We ran PBEsol ΔSCF on r2SCAN geometries on oxygen-site nitrogen complexed with lanthanum-site silicon (N_O–Si_La) in hexagonal lanthanum sesquioxide (P-3m1) (charge -2, on the O site with 6 La at 2.73 Å, atom: O with 1 Si at 1.76 Å and 3 La at 2.51 to 2.71 Å, 1.8 Å from the defect) (remark: such values missed their lab check) and found that its O 1s BE shift referenced to the same crystallographic site in the pristine host is 0.25 eV and its O 1s XPS chemical shift vs. the mean of all oxygen sites in the defect-free crystal is 0.38 eV.
We ran r2SCAN on r2SCAN+rVV10 geometries on an F atom (bonded to C; one of 2 alike) of intact adsorbed CF3 on bare TiN(100) surface (coverage 0.86 × 10¹⁴ cm⁻²) (remark: the hole is probably overscreened in this small cell) and found that its QTAIM charge of F in the presence of the core hole, including the hole's charge is 0.01 e and its adsorbate's uptake of Bader electrons in response to core ionisation (overstates the charge transfer) is 0.36.
We ran harmonic transition-state theory on rev-vdW-DF2 on the loss of one H atom from adsorbed NH3 to the Ir(211) surface, leaving NH2* and H*, at a NH precoverage of 9.1 per nm² (1.09 nm² of surface per periodic cell) (remark: this method missed its lab check on clean surfaces' barriers; the layer rearranges into a higher form than its reference, and a lower one may exist) and found that its log₁₀(k_−1/s⁻¹), reverse step, per site with θ = 1 for each reacting adsorbate, T = 300 °C is 5.2.
When a surface Al atom (bonded to 3 O, and to Cl of the adsorbate; 0.4 Å above the adsorbate-free surface's top heavy atom) beside the adsorbed product of the step BCl3 → BCl2* + Cl* on clean α-Al2O3(0001) (coverage 0.73 × 10¹⁴ cm⁻²) is calculated with HSE06 ΔSCF on r2SCAN+rVV10 geometries (remark: its lab check passed, but had no case like this; the product may have lower forms), the Al 2p3/2 chemical shift referenced to the substrate's own Al 2p3/2 line is 1.39 eV.
We ran PBEsol ΔSCF on r2SCAN+rVV10 geometries on an F atom (in F2Si; bonded to Si; one of 2 alike) of reacted SiF2 (turned into CH3F2Si (with CH3 from the slab, on Si)) on trimethylsilylated α-cristobalite SiO2(101) (2.4 OSiMe3/nm², 2.4 OH/nm²) (coverage 0.61 × 10¹⁴ cm⁻²) (remark: not checked against measurements; one of several forms of this termination; other products may be lower) and found that its F 1s BE shift (reference: F attached to Si in SiF2 vapor) is -1.96 eV.
When zirconium-site hafnium complexed with oxygen-site nitrogen (Hf_Zr–N_O) in monoclinic zirconium(IV) oxide (P21/c) (charge 0, spin 1/2, on the O site with 3 Zr at a mean 2.09 Å, about C1 symmetry, nucleus: Zr with 6 O at 2.07 to 2.28 Å and 1 N at 2.12 Å, 2.12 Å from the atom with the most spin) is calculated with r2SCAN on HSE06 geometries (remark: this charge is never the stable one; the isotropic part is numerically unsure by about 3 MHz; the isotropic part lacks core polarization; in a test radical the isotropic part was over 25% off the all-electron value), the isotropic ⁹¹Zr HFCC is 14.4 MHz.
When a Zn atom (bonded to 5 O; to 6 O without the defect; 2.47 Å from the defect) at an O vacancy (charge +2; the missing O was bonded to 2 In and 2 Zn; nearest metals In at 2.2 Å, Zn at 2.5 Å, Zn at 2.5 Å, Zn at 2.9 Å and Zn at 3.2 Å) in amorphous In-Ga-Zn oxide (In:Ga:Zn = 5:1:6) is calculated with r2SCAN (remark: such values missed their lab check; a learned potential made the glass; includes a lasting rearrangement of the glass), the zinc-67 quadrupolar coupling C_Q is 15.5 MHz and the asymmetry parameter of the nuclear quadrupole interaction is 0.52.
We ran rev-vdW-DF2 on AlI3 on N(CH3)2-covered, Al-terminated Al3Ta(110) (N(CH3)2 coverage 3.6 nm⁻²) (1.4 nm² of surface per periodic cell) (remark: the layer rearranges into a higher form than its reference, and a lower one may exist; it may split as it lands) and found that its closest Al(ads)–Ta(surf) contact is 2.67 Å, its shortest bond from adsorbate Al to surface Al is 2.88 Å, its closest I(ads)–Al(surf) contact is 2.88 Å and its maximum Al-I bond length within the adsorbate is 2.81 Å.
We ran LAK on r2SCAN geometries on an O atom (bonded to 3 In and 1 Ga; to 2 In and 1 Ga without the defect; 2.97 Å from the defect) at interstitial H (charge -1; as a hydroxyl; nearest metals Ga at 2.6 Å, In at 2.7 Å, In at 2.9 Å, In at 2.9 Å and Ga at 2.9 Å) in non-crystalline In-Ga oxide of metal composition In:Ga = 1:1 (remark: such values missed their lab check; a learned potential made the glass; metals trap two of the electrons, and in HSE06 such forms are almost never as stable as charge +1) and found that its ¹⁷O C_Q is 2.17 MHz.
When the dissociation step *Mo(PF3)6 → *Mo(PF3)5 + *PF3 on N/Mo(110) with 4.6 N atoms per nm² already on the surface (1.75 nm² of surface per periodic cell) is calculated with optB88-vdW//rev-vdW-DF2 (remark: this method puts whole depositions too far uphill; the layer rearranges into a higher form than its reference, and a lower one may exist; an adsorbed state may be short-lived; the search may have missed a lower arrangement of the layer), the reaction energy relative to isolated adsorbed species, without coadsorbate interactions is -1.84 eV.
We ran HSE06 on nitrogen-site sulfur complexed with a boron vacancy defect (S_N–Vac_B) in zinc-blende boron nitride (charge +1, spin 1/2, about Cs symmetry, nucleus: B with 3 N at 1.53 to 1.55 Å and 1 S at 1.88 Å, 3.1 Å from the atom with the most spin, mean of 2 alike) (remark: may be spin-contaminated; in a test radical the isotropic part was over 25% off the all-electron value) and found that its smallest-magnitude principal value of the ¹¹B hyperfine tensor is 7.22 MHz, its ¹¹B principal hyperfine component A_2 (intermediate in magnitude) is 9.17 MHz, its boron-11 HFC principal value (largest in magnitude) is 21.6 MHz and its core polarisation term of the ¹¹B isotropic HFCC is -4.95 MHz.
We ran r2SCAN on an O atom (neighbours Zn at 2.05 Å (which has 4 O), In at 2.07 Å (5 O), In at 2.15 Å (5 O), In at 2.39 Å (5 O); 3.62 Å from the defect) at an O vacancy holding one H (charge -1; as H on metal; the missing O was bonded to 2 In and 2 Zn; nearest metals Zn at 1.9 Å, In at 1.9 Å, Zn at 2.1 Å, In at 2.4 Å and Zn at 2.7 Å) in non-crystalline In-Zn oxide of metal composition In:Zn = 1:3 (remark: such values missed their lab check; a learned potential made the glass; it may ionize in a larger cell; metals trap two of the electrons, and in HSE06 such forms are almost never as stable as charge +1) and found that its ¹⁷O C_Q is 3.23 MHz and its asymmetry parameter of the nuclear quadrupole interaction is 0.48.
When an In atom (with a share of the trapped electrons; neighbours O at 2.11, 2.23, 2.27 and 2.30 Å; nearest metal In at 2.82 Å; 4.13 Å from the defect) at interstitial H (charge -1; as a hydroxyl; nearest metals Ga at 2.5 Å, Ga at 2.6 Å, In at 2.7 Å, In at 3.2 Å and Ga at 3.2 Å) in amorphous In-Ga oxide (In:Ga = 1:2) is calculated with HSE06 on r2SCAN geometries (remark: such values missed their lab check, which had only other elements; a learned potential made the glass; metals trap two of the electrons, and in HSE06 such forms are almost never as stable as charge +1), the ¹¹⁵In nuclear quadrupole coupling constant (C_Q) is -361 MHz and the asymmetry parameter of the nuclear quadrupole interaction is 0.52.
When an O atom (of a hydroxyl; neighbours Ga at 1.93 Å (which has 4 O), In at 2.21 Å (5 O); H at 0.974 Å; 0.97 Å from the defect) at interstitial H (charge +1; as a hydroxyl; nearest metals Ga at 2.4 Å, Ga at 2.6 Å, In at 2.6 Å, Zn at 2.8 Å and In at 3.3 Å) in amorphous In-Ga-Zn-O (In:Ga:Zn = 1:4:1) is calculated with HSE06 ΔSCF on r2SCAN geometries (remark: a learned potential made the glass; includes a lasting rearrangement of the glass; without the cell's charged background, about 0.2 eV higher per unit of positive charge), the O 1s binding energy relative to the average for oxygen in the defect-free film is 1.66 eV.
We ran optB88-vdW//rev-vdW-DF2 on the reaction ZrCl4(g) + 4 SiH4(g) → ZrSi2(s) + 2 SiCl2(g) + 8 H2(g) (remark: this method missed its lab check, putting depositions too far uphill) and found that its reaction energy from total electronic energies is 3.15 eV, its Δ_rG at 200 °C, p_i = 1 bar for every gas is 0.13 eV, its Δ_rG at 300 °C, p_i = 1 bar for every gas is -0.43 eV and its Δ_rG at 400 °C, p_i = 1 bar for every gas is -1.01 eV.
When the aqueous cleavage of the Si-B bond of SiF3-BH3⁻ (a cluster model of boron-doped silicon) by F⁻ (3 additional explicit water molecules, 1 M etchant, associative mechanism) is calculated with ωB97M-V/SMD//B3LYP-D4 (remark: this method missed its lab check; the change with temperature is unreliable; continuum solvation is poor at so high a charge), the Gibbs free energy barrier at 80 °C (largest rise from the reactants or any preceding minimum) is 150.8 kJ/mol and the log10 of the pseudo-first-order Eyring rate constant per bond in s⁻¹ at 80 °C and 1 mol/L etchant is -9.4.
When gaseous CF2ClBr (name: bromochlorodifluoromethane) is calculated with binary-encounter-Bethe (BEB) theory on G0W0 levels//ωB97X-D3(BJ) (remark: not checked against measurements), the total electron-impact ionization cross section at 100 eV is 10.6 Å², the total electron-impact ionization cross section at 200 eV is 8.73 Å², the total electron-impact ionization cross section at 500 eV is 5.31 Å² and the total electron-impact ionization cross section at 1000 eV is 3.27 Å².
When oxygen-site nitrogen complexed with oxygen-site nitrogen (N_O–N_O) in ordered Hf0.5Zr0.5O2 (Pc) (polar orthorhombic phase, Hf and Zr in alternate (001) planes, charge +1, spin 1/2, on the O site with 1 Hf and 2 Zr at a mean 2.11 Å and the O site with 1 Hf and 2 Zr at a mean 2.11 Å, about C1 symmetry, nucleus: O with 2 Zr at 2.11 to 2.34 Å and 2 Hf at 2.14 to 2.16 Å, 2.53 Å from the atom with the most spin) is calculated with HSE06, the N_p↑ − N_p↓ in the atom's PAW sphere is 0.006 electrons.
When the WOCl4* → WOCl3* + Cl* step on Si-terminated t-WSi2(112) at a N(CH3)2 precoverage of 3.2 nm⁻² (1.24 nm² of surface per periodic cell) is calculated with rev-vdW-DF2 (remark: this method missed its lab check on clean surfaces' barriers; the layer rearranges into a higher form than its reference, and a lower one may exist), the E_a from the adsorbed reactant is 1.07 eV.
When the surface reaction BH2N(C(CH3)(NCH(CH3)2))(CH(CH3)2)(ads) → iPr-amd(ads) + BH2(ads) on Cu(111) (iPr-amd: N,N'-diisopropylacetamidinate) is calculated with harmonic transition-state theory on optB88-vdW//rev-vdW-DF2 (remark: the same calculation in rev-vdW-DF2 missed its lab check on barriers; a lower, chelated state may have been missed), the log10(k_f/s⁻¹) at 200 °C is 1.2, the log10(k_f/s⁻¹) at 300 °C is 3.3 and the log10(k_f/s⁻¹) at 400 °C is 4.8.
When the band of the bend of OH bonded to two Hf (the highest in wavenumber of 5 such; one mode per cell) at the reacting site after the step O-H* + TiCl4 → O-TiCl3* + HCl on hydroxylated m-HfO2(-111) with 2.3 terminal and 2.3 bridging OH groups per nm² (cell covering 1.3 square nanometres) is calculated with r2SCAN+rVV10 (remark: not checked against measurements; the product may have lower forms), the surface-normal component of the infrared intensity per cell is 1.2 km/mol.
We ran LAK on r2SCAN geometries on a Zn atom (bonded to 4 O; 3.18 Å from the defect) at an O vacancy holding one H (charge +1; as H on metal; the missing O was bonded to 2 In and 2 Zn; nearest metals Zn at 2.0 Å, Zn at 2.0 Å, In at 2.2 Å, In at 2.9 Å and Zn at 3.2 Å) in amorphous In-Zn oxide (In:Zn = 1:5) (remark: such values missed their lab check; a learned potential made the glass) and found that its zinc-67 quadrupolar coupling C_Q is 16.3 MHz.
When an unsupported 2.34-nm-thick nanosheet with (110) faces, made of cubic gold dialuminide (Fm-3m) (11-atomic-layer-thick film) is calculated with RPBE on rescaled r2SCAN geometries (remark: this method missed its lab check on elements' work functions), the work function Φ is 4.43 eV.
When an O atom (bonded to 3 Ga; 2.46 Å from the defect) at interstitial H (charge -1; as a hydroxyl; nearest metals Ga at 2.4 Å, Ga at 2.6 Å, Ga at 2.8 Å, Ga at 2.9 Å and Ga at 3.1 Å) in non-crystalline Ga-Zn oxide of metal composition Ga:Zn = 2:1 is calculated with r2SCAN (remark: such values missed their lab check; a learned potential made the glass; metals trap two of the electrons), the ¹⁷O C_Q is 4.15 MHz and the asymmetry parameter of the nuclear quadrupole interaction is 0.70.
When carbon-site fluorine complexed with silicon-site vanadium in 4H-carborundum (4H polytype, charge +3, spin 1/2, on the quasi-cubic site of C and the quasi-cubic site of Si, about C1 symmetry, nucleus: F with 1 Si at 1.82 Å, part of the defect, 2.82 Å from the atom with the most spin) is calculated with DD-PBE0 on HSE06 geometries (remark: rough, as it's sensitive to the k-mesh), the a_iso(¹⁹F) is 4.12 MHz and the anisotropic ¹⁹F hyperfine constant b (A∥ = a + 2b) is 2.05 MHz.
We ran LAK on r2SCAN geometries on an O atom (bonded to 4 Ga at 1.89 to 2.30 Å) in Ga2O3 in the amorphous phase (defect-free quenched configuration #7) (remark: such values missed their lab check; a learned potential made the glass) and found that its ¹⁷O C_Q is 2.72 MHz.
When Ti substituting for Cu at the Σ5 (310)[001] symmetric tilt grain boundary in θ-CuAl2 (segregant areal density 1.1 nm^-2) is calculated with PBEsol + Landauer transport (remark: the same calculation in r2SCAN missed its lab check on pure metals' clean boundaries; may include another fault beside the boundary; a lower, rearranged form isn't counted; may not be converged), the Δγ_GB (specific resistance change from the clean GB) is 0.268 fΩ m², the AR is 0.715 fΩ m², the average electron reflection coefficient is 40.6 % and the conductance per area from the Landauer formula is 0.5681 ×10¹⁵ S/m².
When H_i near the SiO2/Si-strained Si0.75Ge0.25(110) interface (0.3 Å into Si0.75Ge0.25 from interface 1, Si coordination 2 (charge +1) and 1 (charge -1)) is calculated with HISS (remark: one site in one model; a metastable level in HSE06; its rebonding leaves an atom further out short of a bond; the same calculation in HSE06 missed its lab check), the +1/0 CTL relative to the Si0.75Ge0.25 VBM is 1.08 eV and the 0/-1 CTL relative to the Si0.75Ge0.25 VBM is 0.47 eV.
When the band of the antisymmetric N-C stretch of CH3 bonded to N (mixed with the rock of CH3 bonded to N; one mode per cell) at the reacting site after the step SiMe3(NMe2) → SiMe3* + NMe2* on Si3N4(0001) (β phase, clean surface) (cell covering 1.5 square nanometres) is calculated with PBEsol (remark: the product may have lower forms), the d_avg of the bonds involved in the stretching mode is 1.447 Å.
We ran HSE06 on r2SCAN geometries on a Zn atom (bonded to 4 O; to 3 O without the defect; 3.58 Å from the defect) at an O vacancy holding one H (charge -1; as H on metal; the missing O was bonded to 2 Ga and 1 Zn; nearest metals Ga at 1.2 Å, Ga at 1.7 Å, Zn at 2.7 Å, Ga at 3.5 Å and Zn at 3.6 Å) in non-crystalline Ga-Zn oxide of metal composition Ga:Zn = 1:1 (remark: such values missed their lab check; a learned potential made the glass; metals trap two of the electrons) and found that its zinc-67 quadrupolar coupling C_Q is -28.0 MHz.
We ran RPBE on rescaled r2SCAN geometries on a free-standing 0.94 nm diameter [100] nanowire of RhSi (Pnma) (28 atoms per repeat, as Rh14Si14) (remark: not checked against measurements; partly reconstructed from the ideal cut) and found that its per-atom excess energy E_exc vs. bulk (0 K) is 0.573 eV per atom and its surface excess energy based on nominal area at 0 K is 1.54 J m⁻².
When the reaction N-AlEt2* + NH2 → N-AlEt(CH2CH2)* + NH3 (hydrogen abstraction by a radical; following N-H* + AlEt3 → N-AlEt2* + C2H6; the grafted Al is bonded to one N and one NH2 of the surface) on AlN(10-10) terminated by Al–NH2 and N–H groups (one per surface Al and N, respectively) (calculated in a cell of 0.93 square nanometers) is calculated with transition-state theory on HSE06-D3(BJ)//r2SCAN+rVV10 (remark: not checked against measurements), the log10 of the reaction rate per free site (s⁻¹) from the gas phase at 1 Torr and 100 °C is 3.8, the log10 of the reaction rate per free site (s⁻¹) from the gas phase at 1 Torr and 200 °C is 3.7, the log10 of the reaction rate per free site (s⁻¹) from the gas phase at 1 Torr and 300 °C is 3.7, the log10 of the reaction rate per free site (s⁻¹) from the gas phase at 1 Torr and 400 °C is 3.7, the log10 of the rate constant (s⁻¹) for reaction from the adsorbed state at 100 °C is 9.6 and the log10 of the rate constant (s⁻¹) for reaction from the adsorbed state at 200 °C is 10.4.